{"formula": "FeRhPdNi", "sg": "Pmmm", "xc": "DFT (PBEsol)", "lowest zone-centre optic mode frequency (negative when imaginary) [cm⁻¹]": 143.9}
{"formula": "rubidium sulfide", "sg": "Fm-3m", "case": "in the K2S lattice", "xc": "DFT (PBE)", "lowest zone-centre optic mode frequency (negative when imaginary) [cm⁻¹]": 96.22, "average ε∞": 3.270}
{"formula": "CdMnSe2", "sg": "P3m1", "xc": "DFT (PBE)", "lowest zone-centre optic mode frequency (negative when imaginary) [cm⁻¹]": 41.79}
{"formula": "NaCrTeS4", "sg": "P2/m", "xc": "PET-OMat-S (machine-learned potential)", "lowest zone-centre optic mode frequency (negative when imaginary) [cm⁻¹]": 81.85}
{"formula": "scandium tantalate", "sg": "C2/c", "case": "in the YTaO4 lattice", "xc": "PET-OMat-S (machine-learned potential)", "lowest zone-centre optic mode frequency (negative when imaginary) [cm⁻¹]": 59.58}
{"formula": "LaPt3B", "sg": "P6/mmm", "xc": "PET-OMat-S (machine-learned potential)", "lowest zone-centre optic mode frequency (negative when imaginary) [cm⁻¹]": 57.03}
{"formula": "wurtzite InSb", "sg": "P63mc", "case": "+2% biaxial strain in the (0001) plane", "xc": "DFT (PBEsol)", "lowest zone-centre optic mode frequency (negative when imaginary) [cm⁻¹]": 27.94}
{"formula": "GaB2As3", "sg": "Imm2", "case": "under biaxial strain of +0.5% in the (001) plane", "xc": "PET-OMat-S (machine-learned potential)", "lowest zone-centre optic mode frequency (negative when imaginary) [cm⁻¹]": 105.1}
{"formula": "fluorite-type lutetium dihydride", "sg": "Fm-3m", "xc": "DFT (PBEsol)", "lowest zone-centre optic mode frequency (negative when imaginary) [cm⁻¹]": 998.9}
{"formula": "ZrW2", "sg": "Fd-3m", "xc": "DFT (PBE)", "lowest zone-centre optic mode frequency (negative when imaginary) [cm⁻¹]": 133.3}
{"formula": "h-boron nitride", "case": "+1.5% biaxial strain parallel to (0001), zero out-of-plane strain", "xc": "GFN1-xTB (tight binding)", "lowest zone-centre optic mode frequency (negative when imaginary) [cm⁻¹]": 18.25}
{"formula": "Ti3PtPd2Ge3", "sg": "Amm2", "xc": "MACE-MPA-0 (machine-learned potential)", "lowest zone-centre optic mode frequency (negative when imaginary) [cm⁻¹]": 68.55}
{"formula": "Al3AsSb2", "sg": "Imm2", "xc": "revPBE+D3(BJ)", "lowest zone-centre optic mode frequency (negative when imaginary) [cm⁻¹]": 60.44}
{"formula": "CdZnTe2", "sg": "P3m1", "xc": "DFT (PBE)", "lowest zone-centre optic mode frequency (negative when imaginary) [cm⁻¹]": 33.72}
{"formula": "MgZnSn2Sb4", "sg": "I-4", "xc": "MACE-MPA-0 (machine-learned potential)", "lowest zone-centre optic mode frequency (negative when imaginary) [cm⁻¹]": 39.55}
{"formula": "AsSbSe2Te", "sg": "R3m", "xc": "PBE+D3(BJ)", "lowest zone-centre optic mode frequency (negative when imaginary) [cm⁻¹]": 51.81}